First-principles data

crystal  space group  method  result
BaNi9As5  P63/mmc  r2SCAN  mean Bader basin volume (Ba) 25.0 Å³; mean Bader basin volume (Ni) 12.0 Å³; mean Bader basin volume (As) 17.1 Å³
Y₆Zn₅Si  Cmmm  r2SCAN  mean Bader basin volume (Y) 17.3 Å³; mean Bader basin volume (Zn) 26.6 Å³; mean Bader basin volume (Si) 31.7 Å³